Simulation summary

Task: estimate the HSE result for tantalum at the boron position in zinc-blende BP (#216) (remark: a charge may not be stable).
Answer: zero-phonon energy for electron capture at a centre of charge +1 1.27 eV

Q: What does B2GP-PLYP-D3(BJ)//ωB97X-D3(BJ) give for the dipolar dissociation (DD) channel e⁻ + TeOF → O⁻ + [TeF]⁺ + e⁻ (gas phase) (remark: not checked against measurements)?
A: The thermodynamic energy threshold E_thr at 0 K is 11.59 eV.

Task: estimate the PBE0-D3(BJ)//ωB97X-D3(BJ) result for the gas-phase dissociative ionization e⁻ + CH2=CMeCOOMe → CH3C(CH2)CO⁺ + OCH3 + 2 e⁻ (parent molecule: methyl methacrylate).
Answer: thermodynamic energy threshold E_thr at 0 K 10.81 eV

Q: What does DFT-LDA give for polar orthorhombic (Pca21) ZrO2 with Ga on 3.12% of the cation sites, Sc on 3.12% of the cation sites and compensating vacancies on 1.56% of the O sites (stress-free, one quasi-random Zr30GaScO63 cell, uniform polarization reversal with oxygen crossing the cation planes, through Pbcm) (remark: not checked against measurements)?
A: The activation barrier for ferroelectric switching is 119.4 meV per formula unit, the E_reversed − E_initial (dopants fixed in place) is 2.3 meV per formula unit and the P_sp (half the switching charge along c) is 67.9 μC/cm2.

Task: estimate the rev-vdW-DF2 result for hydrogen loss from adsorbed SiH2Br (SiH2Br* → SiHBr* + H*) on the Si/Ti-terminated C54-TiSi2(131) slab with bulk axes a < b < c (remark: not checked against measurements).
Answer: reaction energy for separately adsorbed reactants and products -0.22 eV

Q: What does HSE06-D3(BJ)//r2SCAN+rVV10 give for the etch step (*Si)GeH2Cl + HF(g) + H2O(g) → *SiH + GeH2ClF(g) + H2O(g) (HF breaking the last Ge-Si back bond, with H2O as the proton's relay) on Si(111), with one H on each top Si atom (1.15 nm² cell) (remark: not checked against measurements)?
A: The coadsorption energy of the two molecules before reaction (negative = bound) is -0.75 eV, the energy of reaction between the separated reactants and the separated products is 0.23 eV, the reaction energy before product desorption, relative to the separated reactants is -0.36 eV and the co-desorption energy of the two gaseous products is 0.59 eV.

Q: What does r2SCAN with half a core hole give for an O atom (neighbours Ga at 1.90 Å (which has 4 O), Zn at 1.99 Å (4 O), Zn at 2.19 Å (5 O), In at 2.25 Å (6 O)) in InGaZnO4 quenched into the amorphous state at 3 K ps⁻¹ (defect-free, quenched sample 2, 1 eV broadening, energy scale calibrated to ZnO's measured peak) (remark: such values missed their lab check; a learned potential made the glass)?
A: The leading-edge position of the O K-edge XAS at σ_abs = 0.25 Mb is 532.22 eV, the O K-edge XAS centroid (528–548 eV) is 538.50 eV, the location of the 1st of 3 maxima in the O K-edge absorption cross-section is 534.0 eV, the position of the 2nd of 3 oxygen K-edge absorption peaks is 536.6 eV and the E_peak (O K-edge absorption, peak 3 of 3) is 538.1 eV.

Task: estimate the rev-vdW-DF2 result for nitrogen adatom layer on the CoSi2(110) surface exposing both cobalt and silicon (1.21 nm² cell) (remark: not checked against measurements; the surface itself rearranges).
Answer: mean formation energy per adsorbate at 4.9 per nm², against N2(g) -0.54 eV and mean formation energy per adsorbate at 15.7 per nm², against N2(g) -0.48 eV

Q: What does HSE give for W on Hf's site in free-standing monolayer 1T-HfSe2 (remark: such sites, shapes and spins missed their lab check)?
A: The W Bader charge, charge state 0 is 1.45 e, the μ_spin, net, at charge -1 is 3 μ_B, the d_min(W–Se) in charge state -1 is 2.64 Å and the W Bader charge, charge state -1 is 1.27 e.

Q: What does PBE0-D3(BJ)//ωB97X-D3(BJ) give for the gas-phase DI process e⁻ + Mg(OAc) → Mg + OAc⁺ + 2e⁻ accompanied by isomerization of the fragment ion (remark: not checked against measurements)?
A: The thermodynamic energy threshold E_thr at 0 K is 11.40 eV.

Task: estimate the ωB97M-V//ωB97X-D3(BJ) result for gaseous GaMe(NHtBu) (name: (tert-butylamido)(methyl)gallium).
Answer: r.m.s. radius of the orbital that loses an electron on vertical ionisation 1.8 Å

Q: What does rev-vdW-DF2//r2SCAN+rVV10 give for the ligand transfer F* + AlCl(CH3)2 → Cl* + AlF(CH3)2, which hands Cl to a top Hf atom (originally bonded to 6 F) on amorphous HfF4 (a-HfF4) (1.39 nm² cell) (remark: not checked against measurements; one site of one small amorphous model)?
A: The energy of reaction between the separated reactants and the separated products is -0.03 eV, the reaction energy before product desorption, relative to the separated reactants is -1.24 eV and the product desorption energy is 1.22 eV.

Task: estimate the DD-RSH-CAM result for lithium at the zinc position in ZnTe.
Answer: nearest-neighbour distance d_NN of Li (neighbour: Te), charge -1 2.59 Å and displacement of Li from the lattice site in charge state -1 0.07 Å

Q: What does B2GP-PLYP-D3(BJ)//ωB97X-D3(BJ) give for TiCl(NH3)⁺ formation from gas-phase TiCl2(NH3) (e⁻ + TiCl2(NH3) → TiCl(NH3)⁺ + Cl + 2e⁻) (remark: not checked against measurements)?
A: The thermodynamic energy threshold E_thr at 0 K is 11.00 eV.

Task: estimate the HSE result for potassium at the aluminum position in AlN (remark: this charge state isn't settled).
Answer: nearest-neighbour distance d_NN of K (neighbour: N), charge +2 2.33 Å, displacement of K from the lattice site in charge state +2 0.01 Å, nearest-neighbour distance d_NN of K (neighbour: N), charge +1 2.32 Å, displacement of K from the lattice site in charge state +1 0.09 Å, nearest-neighbour distance d_NN of K (neighbour: N), charge -1 2.29 Å and displacement of K from the lattice site in charge state -1 0.20 Å

Task: estimate the DD-PBE0 on HSE06 geometries result for titanium at the silicon position in sinoite (Si2N2O) (charge -1, spin 1/2, about C1 symmetry, nucleus: Si with 1 O at 1.63 Å and 3 N at 1.67 to 1.74 Å, 3.01 Å from the atom with the most spin) (remark: the isotropic part lacks core polarization).
Answer: ²⁹Si isotropic hyperfine coupling constant -29.4 MHz and ²⁹Si dipolar hyperfine coupling T (A∥ = a_iso + 2T) -1.48 MHz

Q: What does HSE06 (partly with r2SCAN force constants) + T-matrix give for B on Ga's site in zinc-blende GaAs (F-43m) (neutral) (remark: not checked against measurements)?
A: The phonon-scattering resonance frequency f_res is 3.8 THz.

Task: estimate the LC-ωPBE-D3(BJ)/SMD//B3LYP-D4 result for the aqueous cleavage of the Hf-O bond of Hf(OH)3-OY(OH)2(H2O) (a cluster model of doped or mixed HfO2) by water (3 further explicit waters, in pure water, hydrolysis) (remark: this method missed its lab check; includes the metal's uptake of water; the metal may hold too few waters; forms with a further bridge, which can be much lower, were left out).
Answer: G(reactant complex) − G(separated reactants) at 25 °C -109.2 kJ/mol, Gibbs energy of the activated complex for hafnium–oxygen bond rupture minus that of the isolated reactants at 25 °C -48.3 kJ/mol and G(product complex) − G(separated reactants) at 25 °C -53.4 kJ/mol

Task: estimate the scalar-relativistic ωB97M-V result for an isolated O⁰–Cu⁰ atom pair (lowest electronic state found, relative to the separate atoms) (remark: not checked against measurements).
Answer: V(r = 0.125 Å) 11086.2 eV, V(r = 0.15 Å) 7989.6 eV, V(r = 0.2 Å) 4521.5 eV, V(r = 0.25 Å) 2810.9 eV, V(r = 0.3 Å) 1882.1 eV and V(r = 0.35 Å) 1311.4 eV

Q: What does r²SCAN give for an O atom (bonded to 2 In, 1 Ga and 1 Zn; 3.72 Å from the defect) at an O vacancy holding two H (charge 0; as two H on metals; the missing O was bonded to 4 In; nearest metals In at 2.1 Å, In at 2.2 Å, In at 2.6 Å, In at 2.6 Å and In at 3.3 Å) in amorphous InGaZnO_x (In/Ga/Zn molar ratio 4/2/3) (remark: such values missed their lab check; a learned potential made the glass)?
A: The ¹⁷O QCC (C_Q) is 3.28 MHz and the EFG tensor asymmetry is 0.50.

Q: What does DD-RSH-CAM give for interstitial Na in YAG (Y3Al5O12) (Ia-3d) (remark: this charge state isn't settled)?
A: The nearest-neighbour distance d_NN of Na (neighbour: O), charge -1 is 2.11 Å.

Q: What does r²SCAN give for Pb-doped SiGe (F-43m, 6.25% of Si sites substituted, 1.5×10²¹ cm⁻³) (ordered alloy, periodic array of neutral dopants, at the undoped r2SCAN lattice, no spin-orbit coupling) (remark: not checked against measurements)?
A: The L-valley energy relative to the conduction band minimum in the undoped host is 0.421 eV and the dopant-induced change in the L-valley offset from the conduction band edge is 0.000 eV.

Task: estimate the r2SCAN on HSE06 geometries result for fluorine at the carbon position adjacent to a carbon vacancy in 4H-SiC (#186) (4H polytype, charge +2, spin 1/2, on the quasi-cubic site of C and the quasi-cubic site of C, about C1 symmetry, nucleus: Si with 4 C at 1.88 to 1.89 Å, 6.26 Å from the atom with the most spin).
Answer: spin density integrated over the atom's Voronoi cell 0.014 electrons

Task: estimate the LAK on r2SCAN geometries result for an O atom (bonded to 1 In and 2 Ga; 2.74 Å from the defect) at interstitial H (charge -1; as H on metal; nearest metals Ga at 1.8 Å, In at 1.9 Å, In at 2.7 Å, Ga at 2.9 Å and Ga at 3.4 Å) in non-crystalline In-Ga oxide of metal composition In:Ga = 1:2 (remark: such values missed their lab check; a learned potential made the glass; usually not the lowest form at this charge).
Answer: ¹⁷O QCC (C_Q) 3.23 MHz

Q: What does HSE06 ΔSCF on r2SCAN geometries give for the nearest metal to an H on metal at interstitial H (charge -1) in amorphous InGaZnO_x (In/Ga/Zn molar ratio 3/1/1) (remark: not checked against measurements; a learned potential made the glass; most sites include a lasting rearrangement of the glass; most sites probably have a lower form)?
A: The site-to-site variation (1σ) in the In 3d core-level shift across the 10 sites where the atom in question is In is 0.20 eV.

Task: estimate the r2SCAN+rVV10 result for polar orthorhombic ZrO2 with Ce substituting for 9.38% of the cations (stress-free, one quasi-random Zr29Ce3O64 cell, uniform polarization reversal with oxygen crossing the cation planes, through Pbcm).
Answer: volume per cation at the transition state 33.76 Å3 and calculated electronic band gap (at the transition state) 2.36 eV

Task: estimate the r2SCAN+rVV10 with HSE06 band edges result for aluminum at the germanium position in triclinic Ge4Se3S (#2) (an ordered alloy, on the 2i site with 1 S + 2 Se neighbours at a mean 2.53 Å) (remark: a charge may not be stable; such peaks were too low in GaN; this method missed its lab check on levels).
Answer: PL peak position for radiative hole capture by the -1 charge state 0.45 eV

Task: estimate the HSE result for zirconium at the aluminum position in sapphire (Al2O3) (charge -1, spin 1, about C3 symmetry, nucleus: Al with 6 O at 1.84 to 1.97 Å, 4.76 Å from the atom with the most spin, mean of 3 alike) (remark: the sign means little, as η is near 1).
Answer: ²⁷Al C_Q 2.13 MHz and asymmetry parameter of the electric-field-gradient (EFG) tensor 0.91

Q: What does r2SCAN+rVV10 give for pseudomorphic Os on Pd(110)?
A: The equi-biaxial in-plane strain referenced to volume-matched fcc (110) (positive = tensile) is 1.9 %.

Q: What does HSE give for Ca on Hf's site in monoclinic HfO2 (P21/c)?
A: The nearest-neighbour distance d_NN of Ca (neighbour: O), charge -2 is 2.19 Å and the displacement of Ca from the lattice site in charge state -2 is 0.05 Å.

Q: What does GGA-PBEsol give for ZrO2 in the polar orthorhombic Pca2_1 phase ((111) film at -2% biaxial strain, single domain, axis 1 the long one and 3 along the polarization as counted from fluorite) (remark: not checked against measurements)?
A: The elastic stiffness C11 is 413 GPa, the elastic stiffness C22 is 388 GPa, the elastic stiffness C33 is 361 GPa, the elastic stiffness C23 is 132 GPa, the elastic stiffness C13 is 134 GPa and the elastic stiffness C12 is 176 GPa.

Task: estimate the LAK on r2SCAN geometries result for an O atom (bonded to 4 Zn; 3.11 Å from the defect) at an O vacancy (charge 0; the missing O was bonded to 1 In and 3 Zn; nearest metals Zn at 1.7 Å, Zn at 1.8 Å, Zn at 2.1 Å, In at 2.2 Å and Zn at 2.9 Å) in non-crystalline In-Zn oxide of metal composition In:Zn = 1:5 (remark: such values missed their lab check; a learned potential made the glass; it may ionize in a larger cell).
Answer: ¹⁷O QCC (C_Q) 2.34 MHz